Calculated properties

Compound	System	Theory	Remark	Ea(D) of the defect (q = +1, 100–400 °C) [eV]	lg(D0 / cm² s⁻¹), charge state +1, Arrhenius fit over 100–400 °C
interstitial H in amorphous InGaZnO4 (cooling rate of 3 × 10¹² K/s)	structure 4, 168 atoms per cell	HSE06 (relaxed in HSE06) + transition-state theory with r²SCAN prefactors	a learned potential made the glass; the activation energy is too high, to judge by measurements	1.22	-1.3